We ran PBE+D3(BJ) on Ti3MoS8 (P-6m2, hexagonal) (remark: doubtful) and found that its average DOS within approximately ±0.4 eV of the Fermi level is 0.264 states/eV per atom. We ran GGA-PBEsol on HfZrSi2O8 (Pm) (remark: doubtful) and found that its electron effective mass is 1.57 m0. We ran GGA-PBE on Pt3Al3BC (Amm2, orthorhombic) and found that its density is 9.575 g cm⁻³, its mean nearest-neighbour (NN) spacing is 2.162 Å, its lattice parameter along the a axis is 2.800 Å, its b is 7.039 Å, its lattice parameter c is 12.13 Å and its average of the 2 shortest interatomic distances from the Al site is 2.244 Å. When WNbSi2 (R-3m, rhombohedral) is calculated with r2SCAN meta-GGA, the E_form is 0.2 eV per atom.